With DFT (LDA), we obtain for Ca3HfZr2O9 (Cmmm) a mean electron effective mass of 0.52 m_e. Calculations on WO$_{3}$ (P1) ((001) biaxial strain, ε = -0.75%) with BLYP (remark: doubtful) yield a mean electron effective mass of 2.43 m_e. Experiment gives unstrained WO3 (P21/c) an electron mass of 0.9 m_e (298 K, approximate value). Calculations on Ca$_{4}$NSbBr$_{2}$ (I$\bar{4}$m2) with GLLB-SC yield a mean electron effective mass of 0.45 m_e. With PBE+D3(BJ), we obtain for WMo$_{3}$S$_{3}$Se$_{5}$ (P3m1) ((0001) biaxial strain, ε = +0.8%) a mean electron effective mass of 0.68 m_e. Calculations on zinc-blende AlAs (at a pressure of 3 GPa) with DFT-PBE yield a mean electron effective mass of 0.31 m_e. When AlAs (zinc blende, F-43m) at ambient pressure is measured, the electron mass is 0.71 m_e (density-of-states). With DFT (LDA), we obtain for Cs4WTeO6 (P3) (remark: doubtful) a mean electron effective mass of 3.56 m_e. With optB88-vdW, we obtain for rhombohedral Al₂GaInO₆ (R3) (+1.5% [112̄0] uniaxial strain) a mean electron effective mass of 0.30 m_e. Calculations on GeSiO$_{4}$ (Cc) with revTPSS yield a mean electron effective mass of 0.55 m_e. Calculations on PbAs2S4 (Pnma) (at 1.5 GPa) with DFT-PBE yield a mean electron effective mass of 0.26 m_e. With DFT-r2SCAN, we obtain for Sn$_{3}$SiO$_{8}$ (P2/m) (at a pressure of 10 GPa) a mean electron effective mass of 0.27 m_e. Calculations on AgBF$_{4}$ (Cmcm) (keeping the NaBF$_{4}$ lattice) with DFT-PBEsol yield a mean electron effective mass of 0.60 m_e. Calculations on La$_{2}$YAlO$_{6}$ (P4/mmm) with DFT-r2SCAN yield a mean electron effective mass of 0.68 m_e. With rev-vdW-DF2, we obtain for Ca$_{3}$SnI$_{8}$ (P3m1) a mean electron effective mass of 0.41 m_e. With revTPSS, we obtain for Li$_{2}$BiNbO$_{6}$ (Fm$\bar{3}$m) (keeping the Li$_{2}$TaNbO$_{6}$ lattice) a mean electron effective mass of 0.28 m_e. With DFT-PBE, we obtain for Y3Sc2AlN6 (Cm) (remark: doubtful: the gap is so narrow that the bands may be inverted) a mean electron effective mass of 0.20 m_e. Calculations on ZnCdCu2F8 (Cmme) with PBE+U (remark: doubtful) yield a mean electron effective mass of 3.81 m_e. With DFT (LDA), we obtain for CuP$_{2}$ (P2$_{1}$/c) ([010]–[001] shear strain: +2.25%) (remark: doubtful) a mean electron effective mass of 0.36 m_e. With r²SCAN+D3(BJ), we obtain for δ-GaSe (P63mc) (+0.5% uniaxial strain along [11-20]) a mean electron effective mass of 0.14 m_e. In the lab, unstrained GaSe (hexagonal, P63/mmc) shows an electron mass of 0.5 m_e (in the basal plane). With DFT-PBEsol, we obtain for Ca$_{2}$TiZrO$_{6}$ (P4/mmm) a mean electron effective mass of 0.58 m_e. With PBE+D3(BJ), we obtain for Sb2Se3 (Pnma) (-0.75% uniaxial strain along [010]) (remark: doubtful: the k-points may have missed a band edge, or a crossing of bands) a mean electron effective mass of 0.22 m_e. In experiments on unstrained Sb2Se3 (Pnma), the electron mass is 2.2 m_e. Calculations on Pb$_{2}$HfTiO$_{6}$ (P4/mmm) (keeping the Pb$_{2}$HfZrO$_{6}$ lattice) with revPBE yield a mean electron effective mass of 0.84 m_e. Calculations on In$_{3}$Ga$_{4}$AlS$_{8}$ (P3m1) with PBE+D3(BJ) yield a mean electron effective mass of 0.20 m_e. With DFT (LDA), we obtain for LaScTe3 (P3m1) (on the lattice of LaAlTe3) a mean electron effective mass of 2.42 m_e. With AM05, we obtain for NaI (Fm-3m) a mean electron effective mass of 0.27 m_e.